Simulation summary

r2SCAN+rVV10, averaged at 300 K run on Li4(CN2)S (space group P4/mmm, #123) finished: mean hole effective mass m_h* = 1.03 m_0
r2SCAN+D4, averaged at 300 K run on LiI3 (space group P4_2/m, #84) finished: mean hole effective mass m_h* = 1.51 m_0